Calculated properties

When a (110)-oriented surface of orthorhombic In$_{5}$AlAs$_{3}$Sb$_{3}$ [Amm2, #38] (8.2 Å slab) is calculated with LDA, the calculated band gap is 0.00 eV.
We ran optB86b-vdW on Nb replacing Ag (site 1 of 2) in orthorhombic silver orthothiophosphate (Ag$_{3}$PS$_{4}$) [Pmn2$_{1}$, #31] (on 1 of 12 sublattice sites) (remark: doubtful: it includes the strain energy of another functional's geometry) and found that its substitution energy is 0.16 eV.
We ran r²SCAN+SOC on a (10$\bar{1}$0)-oriented surface of hexagonal Ca$_{2}$PdAl$_{3}$ [P6$_{3}$/mmc, #194] (4.8 Å slab) and found that its density of states within about 0.2 eV of the Fermi level is 0.843 states/eV per atom.
We ran PBEsol on a neutral La vacancy (site 1 of 2) in monoclinic La$_{3}$Pt$_{2}$Si$_{4}$ [C2/m, #12] (27-atom simulation cell) and found that its density of states within about 0.4 eV of the Fermi level is 0.599 states/eV per atom.